{"formula": "(11-20) trigonal Co2NiSi6 surface", "sg": "P-3m1, No. 164", "case": "7.5 Å thick film", "xc": "BLYP", "DOS near EF (about ±0.2 eV) [states/eV per atom]": 0.544}
{"formula": "SnCu", "case": "(10-10) film, about 11 Å thick", "xc": "DFT (PBE)", "remark": "doubtful", "DOS near EF (about ±0.2 eV) [states/eV per atom]": 0.463}
{"formula": "(001) cubic PdSe2 surface", "sg": "Pa-3, No. 205", "case": "9.4 Å thick film", "xc": "DFT (PBE)", "DOS near EF (about ±0.2 eV) [states/eV per atom]": 0.416}
{"formula": "(11-20) rhombohedral PtTe surface", "sg": "R-3m, No. 166", "case": "4.0 Å thick film", "xc": "DFT (PBEsol)", "DOS near EF (about ±0.2 eV) [states/eV per atom]": 0.670}
{"formula": "rhombohedral ZrTiNTe2", "sg": "R3m, No. 160", "case": "two-dimensional structure, 1-layer-thick film", "xc": "DFT (LDA)", "DOS near EF (about ±0.2 eV) [states/eV per atom]": 0.381}
{"formula": "AgAu", "case": "thin film exposing the (11-20) face, approximately 9 Å thick, {110} in cubic notation", "xc": "DFT (PBE)", "DOS near EF (about ±0.2 eV) [states/eV per atom]": 0.319}
{"formula": "(001) orthorhombic Ta2C surface", "sg": "Pbcn, No. 60", "case": "10.7 Å thick film", "xc": "RPBE", "DOS near EF (about ±0.2 eV) [states/eV per atom]": 0.504}
{"formula": "(010) monoclinic Al3Cu surface", "sg": "C2/m, No. 12", "case": "9.8 Å thick film", "xc": "DFT (LDA)", "remark": "doubtful", "DOS near EF (about ±0.2 eV) [states/eV per atom]": 0.313}
{"formula": "cubic CuSe", "sg": "F-43m, No. 216", "xc": "PBE+D4", "DOS near EF (about ±0.2 eV) [states/eV per atom]": 0.811, "average Fermi velocity [10⁵ m/s]": 5.243}
{"formula": "(010) monoclinic SnCuAg2 surface", "sg": "P21/m, No. 11", "case": "6.9 Å thick film", "xc": "rev-vdW-DF2", "DOS near EF (about ±0.2 eV) [states/eV per atom]": 0.325}
{"formula": "(11-20) rhombohedral PdFe surface", "sg": "R-3m, No. 166", "case": "8.1 Å thick film", "xc": "DFT (r2SCAN)", "DOS near EF (about ±0.2 eV) [states/eV per atom]": 0.715, "spin polarisation in the vicinity of the Fermi level [%]": -68.06, "maximum spin magnetic moment on a single atom [μB]": 3.240}
{"formula": "(110) rock-salt ScN surface", "sg": "Fm-3m, No. 225", "case": "11.1 Å thick film", "xc": "DFT (PBEsol)", "DOS near EF (about ±0.2 eV) [states/eV per atom]": 0.069}
{"formula": "(001) orthorhombic NbPS surface", "sg": "Immm, No. 71", "case": "12.0 Å thick film", "xc": "DFT (PBE)", "DOS near EF (about ±0.2 eV) [states/eV per atom]": 0.312}
{"formula": "NbN", "case": "thin film exposing the (10-10) face, ~8 Å thick", "xc": "DFT (LDA)", "DOS near EF (about ±0.2 eV) [states/eV per atom]": 0.482}
{"formula": "TiSi2", "case": "thin film exposing the (001) face, thickness ~7 Å, Al replacing the outermost Si atoms", "xc": "DFT (PBEsol)", "DOS near EF (about ±0.2 eV) [states/eV per atom]": 0.829}
{"formula": "(101) tetragonal AuNa2 surface", "sg": "I4/mcm, No. 140", "case": "6.6 Å thick film", "xc": "DFT (PBEsol)", "DOS near EF (about ±0.2 eV) [states/eV per atom]": 0.294}
{"formula": "Hf2Ti3N5", "sg": "Immm", "case": "(001) surface, 7.6 Å film", "xc": "DFT (PBE)", "DOS near EF (about ±0.2 eV) [states/eV per atom]": 0.637}
{"formula": "(001) orthorhombic NiS2 surface", "sg": "Pnma, No. 62", "case": "11.1 Å thick film", "xc": "WC", "DOS near EF (about ±0.2 eV) [states/eV per atom]": 0.664}
{"formula": "NbW", "sg": "Cmmm", "xc": "DFT (PBEsol)", "DOS near EF (about ±0.2 eV) [states/eV per atom]": 0.581, "average Fermi velocity [10⁵ m/s]": 7.991}
{"formula": "(010) C54 TiGe2 surface", "sg": "Fddd, No. 70", "case": "10.7 Å thick film", "xc": "DFT (PBE)", "DOS near EF (about ±0.2 eV) [states/eV per atom]": 0.520}
{"formula": "(110) B2 AlRu surface", "sg": "Pm-3m, No. 221", "case": "8.4 Å thick film", "xc": "DFT (r2SCAN)", "DOS near EF (about ±0.2 eV) [states/eV per atom]": 0.804}
{"formula": "NbC", "case": "thin film exposing the (001) face, thickness ~9 Å, Cr replacing the outermost Nb atoms", "xc": "DFT (PBE)", "DOS near EF (about ±0.2 eV) [states/eV per atom]": 0.451, "spin polarisation in the vicinity of the Fermi level [%]": 36.88, "maximum spin magnetic moment on a single atom [μB]": 2.513}
{"formula": "(101) tetragonal Mn2LaSi2 surface", "sg": "I4/mmm, No. 139", "case": "11.3 Å thick film", "xc": "DFT (PBE)", "DOS near EF (about ±0.2 eV) [states/eV per atom]": 0.772, "spin polarisation in the vicinity of the Fermi level [%]": -14.40, "maximum spin magnetic moment on a single atom [μB]": 2.692}
{"formula": "hcp Cu", "sg": "P63/mmc", "case": "(10-10) surface, 10.9 Å film", "xc": "WC", "DOS near EF (about ±0.2 eV) [states/eV per atom]": 0.362}